Calculated properties

formula & system & method & remark & result \\
\hline
Si–Br bond-breaking reaction in water between HF and the Si(SiH3)3–Br cluster model of halogen-etched Si & 4 further explicit waters, etchant at 1 mol/L, associative path & r2SCAN-D4/SMD//B3LYP-D4 & this method missed its lab check; no saddle was found, so a constrained structure stands in for it & Gibbs energy of the Si–Br cleavage transition state (TS2) at 25 °C measured from the reactants at infinite separation -0.7 kJ mol⁻¹ \\
Si(CH3)(NH2)2-NHSiH3 + NH4⁺/F⁻ (aqueous Si–N cleavage, SiCN cluster model) & 3 further explicit waters, etchant at 1 mol/L, its parts already together, associative path & LC-ωPBE-D3(BJ)/SMD//B3LYP-D4 & this method missed its lab check; in ωB97M-V/SMD it lies below a neighboring minimum, so is no barrier from that side & TS2 free energy vs. free reactants (2 H transfers, 25 °C) 53.0 kJ mol⁻¹ \\
H3PO4-mediated Sn–O bond scission in aqueous Sn(CH3)(OH)2-OSn(OH)2CH3 (a molecular model of a tin-oxo photoresist) & 3 further explicit waters, etchant at 1 mol/L, a path on which the metal first binds the new group & ωB97M-V/C-PCM//B3LYP-D4 & this method missed its lab check; no saddle was found, so a constrained structure stands in for it; includes the metal's uptake of water; the metal may hold too few waters; forms with a further bridge, which can be much lower, were left out & Gibbs energy of the Sn–O cleavage transition state (TS2) at 25 °C measured from the reactants at infinite separation -33.5 kJ mol⁻¹ \\
aqueous cleavage of the Si-O bond of Si(OH)3-OC(O)CH3 (a cluster model of deposited SiO2) by water & 3 further explicit waters, in pure water, associative path & ωB97M-V/SMD//B3LYP-D4 & this method missed its lab check; no saddle was found, so a constrained structure stands in for it & G_rel of transition state 2 (H transfer and Si–O bond rupture, 25 °C, zero at the isolated reactants) 46.6 kJ mol⁻¹ \\
breaking of the silicon–silicon bond in Si(OH)3-Si(GeH3)3 (a molecular model of SiGe) by the OH⁻ ion in water & 3 further explicit waters, etchant at 1 mol/L, associative path & LC-ωPBE-D3(BJ)/SMD//B3LYP-D4 & this method missed its lab check; in ωB97M-V/SMD it lies below a neighboring minimum, so is no barrier from that side & Gibbs free energy of TS2 (Si–Si bond cleavage) relative to the separated reactants at 25 °C 24.1 kJ mol⁻¹ \\
the aqueous cleavage of the Si-O bond of Si(OH)F2-OH by HF2⁻ with NH4⁺ & 3 further explicit waters, etchant at 1 mol/L, its parts already together, associative path & ωB97M-V/SMD//B3LYP-D4 & this method missed its lab check; in ωB97M-V/SMD it lies below a neighboring minimum, so is no barrier from that side & free energy of the hydrogen-transfer transition state TS2 with respect to the isolated reactants at 25 °C 8.5 kJ mol⁻¹ \\
the aqueous oxidation of the Si-C bond of SiF3-CH2SiH3 (a cluster model of SiC or SiCO) by H2O2 with F⁻ & 3 further explicit waters, etchant at 1 mol/L, its parts already together, multistep oxidation & ωB97M-V/SMD//B3LYP-D4 & this method missed its lab check; in ωB97M-V/SMD it lies below a neighboring minimum, so is no barrier from that side & Gibbs free energy of TS2 (Si–O bond formation and 2 H transfers) relative to the separated reactants at 25 °C 43.8 kJ mol⁻¹ \\
attack of aqueous H2SO4 that severs the Zn–O bond of Zn(OH)(H2O)2–OZn(OH)(H2O)2 (a molecular model of indium, gallium, zinc or tin oxides such as IGZO or ITO) & 3 further explicit waters, etchant at 1 mol/L, its parts already together, a path on which the metal first binds the new group & LC-ωPBE-D3(BJ)/SMD//B3LYP-D4 & this method missed its lab check; includes the metal's uptake of water; the metal may hold too few waters; forms with a further bridge, which can be much lower, were left out & Gibbs energy of the Zn–O cleavage transition state (TS2) at 25 °C measured from the reactants at infinite separation -88.0 kJ mol⁻¹ \\
the aqueous cleavage of the Si-Cl bond of Si(SiH3)3-Cl (a cluster model of silicon after a halogen's etch) by HF2⁻ & no further explicit waters, etchant at 1 mol/L, associative path & r2SCAN-D4/SMD//B3LYP-D4 & this method missed its lab check; no saddle was found, so a constrained structure stands in for it; with so few waters the separated reactants lie too high, so the etchant seems too reactive & Gibbs energy of the Si–Cl cleavage transition state (TS2) at 25 °C measured from the reactants at infinite separation -13.6 kJ mol⁻¹ \\
the aqueous cleavage of the Si-O bond of SiF3-OAl(OH)2(H2O) (a cluster model of a silicate of Al) by HF2⁻ & 3 further explicit waters, etchant at 1 mol/L, associative path & PBE0-D3(BJ)/SMD//B3LYP-D4 & this method missed its lab check; in ωB97M-V/SMD it lies below a neighboring minimum, so is no barrier from that side; includes the metal's uptake of water; the metal may hold too few waters; forms with a further bridge, which can be much lower, were left out & TS2 free energy vs. free reactants (2 H transfers, 25 °C) -29.1 kJ mol⁻¹ \\
breaking of the Si-N bond of Si(SiH3)3-NHSiH3 by HF in water (silicon-rich nitride cluster model) & 3 further explicit waters, etchant at 1 mol/L, associative path & PBE0-D3(BJ)/SMD//B3LYP-D4 & this method missed its lab check; no saddle was found, so a constrained structure stands in for it & Gibbs energy of the Si–N cleavage transition state (TS2) at 25 °C measured from the reactants at infinite separation 16.7 kJ mol⁻¹ \\
the aqueous cleavage of the Si-N bond of Si(NH2)3-NH2 (a cluster model of silicon nitride) by water & 1 further explicit water, in pure water, associative path & DLPNO-CCSD(T)/CBS//B3LYP-D4 plus ωB97M-V/SMD solvation & this method missed its lab check; in ωB97M-V/SMD it lies below a neighboring minimum, so is no barrier from that side & Gibbs energy of the Si–N cleavage transition state (TS2) at 25 °C measured from the reactants at infinite separation 4.7 kJ mol⁻¹ \\
the aqueous cleavage of the Ge-Si bond of Ge(OH)2-Si on an edge of a ten-atom cage cut from silicon and capped with H, as on a (100) face, with Si elsewhere (a cluster model of SiGe) by OH⁻ & 3 further explicit waters, etchant at 1 mol/L, associative path & LC-ωPBE-D3(BJ)/SMD//B3LYP-D4 & this method missed its lab check; no saddle was found, so a constrained structure stands in for it & Gibbs energy of the Ge–Si cleavage transition state (TS2) at 25 °C measured from the reactants at infinite separation 73.2 kJ mol⁻¹ \\
wet chemical oxidation of the Si-Si bond of SiF3-SiH2OH (Si cluster model) with aqueous H2O2 & 3 further explicit waters, etchant at 1 mol/L, multistep oxidation & LC-ωPBE-D3(BJ)/SMD//B3LYP-D4 & this method missed its lab check; in ωB97M-V/SMD it lies below a neighboring minimum, so is no barrier from that side & free energy of the hydrogen-transfer transition state TS2 with respect to the isolated reactants at 25 °C 20.1 kJ mol⁻¹ \\
Ge–N bond breaking by acid (H3O⁺) hydrolysis at an oxidized germanium nitride surface in water (cluster model: GeF3-NH2) & 3 further explicit waters, etchant at 1 mol/L, associative path & LC-ωPBE-D3(BJ)/SMD//B3LYP-D4 & this method missed its lab check; in ωB97M-V/SMD it lies below a neighboring minimum, so is no barrier from that side & free energy of the hydrogen-transfer transition state TS2 with respect to the isolated reactants at 25 °C 8.2 kJ mol⁻¹ \\
aqueous OH⁻ attack on the Si-H bond of the silicon native oxide model cluster Si(OSiH3)(SiH3)2-H in the presence of N(CH3)4⁺ & 3 further explicit waters, etchant at 1 mol/L, its parts already together, associative path & LC-ωPBE-D3(BJ)/SMD//B3LYP-D4 & this method missed its lab check; no saddle was found, so a constrained structure stands in for it & Gibbs energy of the Si–H cleavage transition state (TS2) at 25 °C measured from the reactants at infinite separation 41.9 kJ mol⁻¹ \\
In(OH)2(H2O)–PH2 + H2O (aqueous In–P cleavage, InP cluster model) & 2 further explicit waters, in pure water, hydrolysis & ωB97M-V/SMD//B3LYP-D4 & this method missed its lab check; includes the metal's uptake of water; the metal may hold too few waters & Gibbs energy of the In–P cleavage transition state (TS2) at 25 °C measured from the reactants at infinite separation 35.2 kJ mol⁻¹; product-complex free energy at 25 °C, referenced to the free reactants 28.2 kJ mol⁻¹ \\
H2PO4⁻-induced splitting of Si(CH2SiH3)(OH)2-NHSiH3 (SiCN model cluster) at its Si–N bond under aqueous conditions & 3 further explicit waters, etchant at 1 mol/L, associative path & ωB97M-V/SMD//B3LYP-D4 & this method missed its lab check; in ωB97M-V/SMD it lies below a neighboring minimum, so is no barrier from that side & Gibbs energy of the Si–N cleavage transition state (TS2) at 25 °C measured from the reactants at infinite separation 7.3 kJ mol⁻¹ \\
In(OH)2(H2O)–AsH2 + H2O (aqueous In–As cleavage, InAs cluster model) & 4 further explicit waters, in pure water, hydrolysis & r2SCAN-D4/SMD//B3LYP-D4 & this method missed its lab check; in ωB97M-V/SMD it lies below a neighboring minimum, so is no barrier from that side; includes the metal's uptake of water; the metal may hold too few waters & Gibbs energy of the In–As cleavage transition state (TS2) at 25 °C measured from the reactants at infinite separation 29.5 kJ mol⁻¹ \\
aqueous H2O2 oxidation of the Si–H bond of SiH(NH2)2–H as a molecular model of hydrogen-rich nitride or polysilazane & 3 further explicit waters, etchant at 1 mol/L, multistep oxidation & r2SCAN-D4/SMD//B3LYP-D4 & this method missed its lab check; in ωB97M-V/SMD it lies below a neighboring minimum, so is no barrier from that side & TS2 free energy vs. free reactants (2 H transfers, 25 °C) 23.9 kJ mol⁻¹ \\
OH⁻-induced splitting of Si(GeH3)(OH)2-GeH3 (SiGe model cluster) at its Si–Ge bond under aqueous conditions & 4 further explicit waters, etchant at 1 mol/L, associative path & LC-ωPBE-D3(BJ)/SMD//B3LYP-D4 & this method missed its lab check; in ωB97M-V/SMD it lies below a neighboring minimum, so is no barrier from that side & Gibbs energy of the Si–Ge cleavage transition state (TS2) at 25 °C measured from the reactants at infinite separation 21.2 kJ mol⁻¹ \\
acidic Si–C hydrolysis (cluster: Si(CH3)(OH)2-CH3, model for: low-k SiCOH, etchant: aq. H3O⁺) & 3 further explicit waters, etchant at 1 mol/L, dissociative path & DLPNO-CCSD(T)/CBS//B3LYP-D4 plus ωB97M-V/SMD solvation & this method missed its lab check; no saddle was found, so a constrained structure stands in for it; probably too high, as the hydronium must stay beside the bond & ΔG‡(TS2) with respect to the separated reactants for Si–O bond formation at 25 °C 120.4 kJ mol⁻¹ \\
the aqueous cleavage of the Si-O bond of Si(OSiH3)2F-OSiH3 (a cluster model of SiO2) by HF with H3O⁺ & 3 further explicit waters, etchant at 1 mol/L, its parts already together, associative path & DLPNO-CCSD(T)/CBS//B3LYP-D4 plus ωB97M-V/SMD solvation & this method missed its lab check; in ωB97M-V/SMD it lies below a neighboring minimum, so is no barrier from that side & free energy of the hydrogen-transfer transition state TS2 with respect to the isolated reactants at 25 °C 60.7 kJ mol⁻¹ \\
silicon nitride wet-etch step in which H2O cleaves the Si-N bond of the model cluster Si(NH2)2(OH)-NHSiH3 in aqueous solution & 1 further explicit water, in pure water, associative path & r2SCAN-D4/SMD//B3LYP-D4 & this method missed its lab check; in ωB97M-V/SMD it lies below a neighboring minimum, so is no barrier from that side & free energy of the hydrogen-transfer transition state TS2 with respect to the isolated reactants at 25 °C 26.5 kJ mol⁻¹; Gibbs free energy of TS3 (H transfer) relative to the separated reactants at 25 °C 26.4 kJ mol⁻¹ \\
bond-cleaving attack of F⁻ in water on the Ti–N bond of TiF3-NHTi(OH)3 (a model cluster for an oxidized Ti nitride surface) & 3 further explicit waters, etchant at 1 mol/L, a path on which the metal first binds the new group & ωB97M-V/C-PCM//B3LYP-D4 & this method missed its lab check; no saddle was found, so a constrained structure stands in for it; includes the metal's uptake of water; the metal may hold too few waters; forms with a further bridge, which can be much lower, were left out & Gibbs energy of the Ti–N cleavage transition state (TS2) at 25 °C measured from the reactants at infinite separation -87.4 kJ mol⁻¹ \\
the aqueous cleavage of the Si-H bond of Si(SiH3)3-H (a cluster model of silicon) by HF2⁻ & 1 further explicit water, etchant at 1 mol/L, associative path & DLPNO-CCSD(T)/CBS//B3LYP-D4 plus ωB97M-V/SMD solvation & this method missed its lab check; no saddle was found, so a constrained structure stands in for it; with so few waters the separated reactants lie too high, so the etchant seems too reactive & relative Gibbs energy of TS2 (Si-H cleavage and H transfer, 25 °C, separated reactants = 0) 102.3 kJ mol⁻¹ \\
oxidation of the Zn–Se bond in the ZnSe cluster model Zn(OH)(H2O)2-SeH by Br2 in aqueous solution & 3 further explicit waters, etchant at 1 mol/L, multistep oxidation & LC-ωPBE-D3(BJ)/SMD//B3LYP-D4 & this method missed its lab check; in ωB97M-V/SMD it lies below a neighboring minimum, so is no barrier from that side; includes the metal's uptake of water; the metal may hold too few waters & Gibbs energy of the second transition state relative to the separated reactants (Zn-Se breaks and Br-Br breaks, 25 °C) -47.8 kJ/mol \\